Simulation summary

Crystal  Space group  Case  Functional  Remark  Result
TaC  #225  isolated [100] nanowire with a diameter of 0.62 nm, made, longitudinal transport at 300 K, one 12-atom Ta₆C₆ unit per period  PBEsol + non-self-consistent spin-orbit coupling on rescaled r2SCAN geometries  not checked against measurements  ballistic conductance (Fermi level shifted by -0.2 eV) 3.00 G₀; ballistic conductance (Fermi level shifted by -0.1 eV) 3.21 G₀; ballistic conductance (Fermi level shifted by +0.1 eV) 3.63 G₀; ballistic conductance (Fermi level shifted by +0.2 eV) 3.91 G₀
PtAl₂  #225  isolated [100] nanowire with a diameter of 0.82 nm, made, longitudinal transport at 300 K, one 18-atom Al₁₂Pt₆ unit per period  PBEsol on rescaled r2SCAN geometries  not checked against measurements  ballistic conductance 3.96 G₀; ballistic conductance per cross-sectional area 0.589 ×10¹⁵ S/m²; ratio to the bulk's ballistic conductance per area 0.638; ratio to the bulk's conductivity (at the same constant relaxation time) 0.386